Calculated properties

At the CCSD(T)//ωB97X-D3(BJ) level, the gas-phase ion-pair formation e⁻ + AlMe2(Me-amd) → AlMe2⁺ + Me-amd⁻ + e⁻ (Me-amd: N,N'-dimethylacetamidinato) (remark: not checked against measurements) shows a thermochemical reaction threshold ΔE(0 K) of 9.62 eV.
At the r2SCAN level, a Zn atom (bonded to 4 O; 2.63 Å from the defect) at an O vacancy (charge +2; the missing O was bonded to 2 In and 2 Zn; nearest metals Zn at 2.4 Å, In at 2.6 Å, Zn at 2.6 Å, In at 2.7 Å and In at 3.3 Å) in amorphous 5:1:3 indium-gallium-zinc oxide (remark: such values missed their lab check; a learned potential made the glass; includes a lasting rearrangement of the glass) shows an electric quadrupole interaction constant C_Q(⁶⁷Zn) of 25.8 MHz and an asymmetry ηQ of the quadrupole coupling tensor of 0.18.
According to r2SCAN+rVV10, CO2 adsorbed on silicon (100)-(2×1) terminated with one F per dimer atom (molecularly adsorbed at 0.85 per nm²) (remark: not checked against measurements; at best metastable, as a reacted form is lower in r2SCAN+rVV10) has an electronic adsorption energy ΔE_ads, exothermic negative of -0.39 eV.
At the rev-vdW-DF2//r2SCAN+rVV10 level, initially bare CoSi2(111), ending in a Si-Co-Si trilayer, after adsorbing 0.9 S per nm² (1.10 nm² cell) shows a φ of 5.38 eV and a modification-induced work function change, ΔΦ of 0.08 eV.
According to r2SCAN on HSE06 geometries, an Al_Hf-Y_Hf pair in ZrHfO4 (Pc) (polar orthorhombic phase, Hf and Zr in alternate (001) planes, charge -1, spin 1/2, about C1 symmetry, nucleus: Al with 6 O at 1.90 to 2.01 Å, part of the defect, 1.9 Å from the atom with the most spin) (remark: this charge is never the stable one) has a ²⁷Al quadrupolar coupling constant of -4.06 MHz and a ∫(ρ↑ − ρ↓) dV over the atom's Voronoi cell of -0.010 electrons.
According to CCSD(T)//ωB97X-D3(BJ), the protonolysis reaction HfI4(g) + HBr(g) → HfBrI3(g) + HI(g) (remark: the same calculation in ωB97M-V missed its lab check on transition metals' reaction enthalpies) has a ΔrH(298 K) of -11.3 kJ mol⁻¹.
At the r2SCAN with semicore states level, an O atom (bonded to 2 In and 2 Zn at 1.95 to 2.21 Å) in amorphous In-Ga-Zn oxide (In:Ga:Zn = 2:3:1) (defect-free, quenched sample 3) (remark: such values missed their lab check; a learned potential made the glass; the sign means little, as η is near 1) shows a ¹⁷O quadrupolar coupling constant C_Q of -1.91 MHz.
According to RPBE, Si dangling bond with two Si and one O back bonds near the Si(001)/Al2O3 interface (0.6 Å into the Si from interface 2, the lower (001) face of Si against Al2O3, total charge 0, reaction: Si• + HCl → Si-Cl + H) (remark: one path at one site in one model; the released atom ends up bonded, not free; an end point may not be fully relaxed; the climb out of an intermediate well exceeds this barrier; more than one step, with one saddle converged; the path dips below its start; not checked against measurements) has a forward activation energy of 0.32 eV.
According to PBEsol on HSE06 geometries, Se on O's site in monoclinic HfO2 (P21/c) (charge +1, spin 1/2, on the O site with 3 Hf at a mean 2.08 Å, about C1 symmetry, nucleus: O with 3 Hf at 2.08 to 2.16 Å, 3.02 Å from the atom with the most spin) (remark: this charge is never the stable one) has an isotropic ¹⁷O HFCC of -5.85 MHz, a ¹⁷O anisotropic HFCC A_aniso (A∥ = A_iso + 2A_aniso) of -4.09 MHz, an oxygen-17 quadrupole coupling constant (QCC) of 1.54 MHz and a ∫(ρ↑ − ρ↓) dV over the atom's Voronoi cell of 0.030 electrons.
According to r2SCAN + T-matrix, Li_i in Ge (in the q = +1 charge state) (remark: not checked against measurements) has a lowest resonant phonon-scattering frequency, sharp or broad, from the scattering phase shifts of 3.7 THz.
According to rev-vdW-DF2, solid Zr(C12H24N3)2Cl2 (C12H24N3 has SMILES CC(C)N=C([N-]C(C)C)N1CCCCC1) (hypothetical molecular crystal built by substitution into the Ti analogue's structure, P-1, 2 f.u. per primitive cell) has a mean Zr-Cl bond length of 2.460 Å, a mean Zr-N bond length of 2.227 Å, a shortest nonbonded H...H distance between molecules of 2.07 Å, a shortest intermolecular chlorine–hydrogen contact distance of 2.72 Å and a shortest intermolecular carbon–hydrogen contact distance of 2.78 Å.
At the r2SCAN level, an O atom (bonded to 1 In and 2 Ga; 3.44 Å from the defect) at an O vacancy holding one H (charge -1; as H on metal; the missing O was bonded to 1 In and 2 Ga; nearest metals Ga at 1.6 Å, Ga at 2.0 Å, In at 2.2 Å, Ga at 3.3 Å and Ga at 3.3 Å) in a-InGaO (In:Ga = 1:5) (remark: not checked against measurements; a learned potential made the glass; metals trap two of the electrons, and in HSE06 such forms are almost never as stable as charge +1; without the cell's charged background, about 0.2 eV higher per unit of positive charge; with the core hole its sign may differ) shows a ΔEB(O 1s, initial state) with respect to the pristine-film O average of -0.04 eV and a change in the atom's initial-state O 1s binding energy on introducing the defect of -0.24 eV.
According to LAK ΔSCF on r2SCAN geometries, an O atom (neighbours Ga at 1.82 Å (which has 4 O), Ga at 1.84 Å (4 O), Zn at 2.01 Å (4 O); 2.84 Å from the defect) at an O vacancy holding one H (charge +1; as H on metal; the missing O was bonded to 2 Ga and 1 Zn; nearest metals Ga at 1.8 Å, Zn at 2.0 Å, Ga at 2.8 Å, Ga at 3.5 Å and Ga at 3.6 Å) in a-GaZnO (Ga:Zn = 1:1) (remark: not checked against measurements; a learned potential made the glass; without the cell's charged background, about 0.2 eV higher per unit of positive charge) has an O 1s core-level binding energy shift relative to the O average in the defect-free film of 0.30 eV.
According to binary-encounter-Bethe (BEB) theory on Hartree-Fock orbitals with an ωB97M-V threshold, gaseous BH3(NMe3) (name: trihydrido(trimethylamine)boron) (remark: this method missed its lab check) has a peak value of the total electron ionisation cross-section Q_ion of 13.5 Å².
At the PW6B95-D3(BJ)//ωB97X-D3(BJ) level, the metathesis reaction RhCl3 + SiH2Cl2 → RhHCl2 + SiHCl3 in the gas phase (remark: not checked against measurements; DFT didn't confirm the whole path; a ground state's spin is unsure; part of the path wasn't followed, so the barrier may be higher) shows an activation enthalpy ΔH‡ at 298 K relative to the separated reactants, triplet path of -40.7 kJ mol⁻¹.
According to r2SCAN ΔSCF on r2SCAN+rVV10 geometries, a Cl atom (in Cl3Ti; bonded to Ti, and to Mg of the surface) of the adsorbed product of the step TiCl4 → TiCl3* + Cl* on clean MgO(100) slab (0.71 nm⁻² coverage) (remark: its lab check passed, but had no case like this; the product may have lower forms) has an EB(Cl 2p3/2) (adsorbate-free surface E_vac = 0, calibrated to one experimental line) of 202.52 eV.